First-principles data

We ran HSEsol on a (001)-oriented wolframite InTaO4 surface [P2/c, monoclinic] (10.3 Å thick layer) and found that its electron affinity is 3.63 eV.

We ran HSE on a (11-20)-oriented Ga3B2P3Sb2 surface [R3m, rhombohedral] (3.8 Å thick layer) and found that its computed Eg (direct) is 1.881 eV.

We ran HSE12 on a neutral O vacancy (Vac_O) (4-fold site) in manganese vanadium oxide Mn2V2O7 [P-1, triclinic] (66-atom host supercell) and found that its computed energy gap between occupied and unoccupied states is 1.194 eV, its net spin magnetic moment per cell is 62 μB and its largest atomic spin magnetic moment is 4.567 μB.

When TaCu2Co3Al3 [Amm2] is calculated with r²SCAN, the average DOS within approximately ±0.4 eV of the Fermi level is 0.588 states/eV per atom.

When a (100)-oriented Al2PAs surface [Pca21, orthorhombic] (13.6 Å thick layer) is calculated with r²SCAN, the ionisation energy is 5.74 eV.

When a (11-20)-oriented surface of potassium indium oxide KInO2 [P63/mmc, hexagonal] (8.3 Å thick layer) is calculated with HSE, the surface energy is 0.84 J/m².

We ran PBEsol+SOC on a (001) film of Hf-Nb-Mo compound HfNb6Mo2 (≈9-Å-thick layer with the outermost Nb substituted by V, indices in the ordered crystal's lattice basis) and found that its average DOS within approximately ±0.2 eV of the Fermi level is 1.210 states/eV per atom.

When a (010) film of SrAg2In5 (about 12 Å thick (on the ordered crystal's own axes), with Pb for the outermost In) is calculated with HSE03, the computed energy gap is 0.00 eV.

When Bi2Sb2Se3Te3 [P2/m, monoclinic] is calculated with r2SCAN+D3(BJ), the cell volume per atom is 30.9 Å3/atom.

We ran GGA-PBEsol on a (110)-oriented surface of Zr-Ta-Fe compound Zr2TaFe [P4mm, tetragonal] (4.4 Å thick layer) and found that its magnetic moment is 0.00 μB per atom.

When Zn on the Ga site (Zn_Ga) (site 2 of 3) in gallium aluminum antimonide Ga5AlSb6 [Pmm2, orthorhombic] (substituted fraction x = 1/10) is calculated with r2SCAN+D3(BJ)-ATM, the substitution energy E_sub is 0.47 eV.

We ran GGA-PBEsol on Ra2PdO3 [Immm] and found that its average DOS within approximately ±0.2 eV of the Fermi level is 0.186 states/eV per atom, its Voigt–Reuss–Hill shear modulus is 40.89 GPa, its E_Hill is 106.9 GPa, its Poisson's ratio (Hill) is 0.307, its polycrystalline longitudinal elastic wave velocity vl is 4.001 km/s and its polycrystalline transverse sound velocity is 2.110 km/s.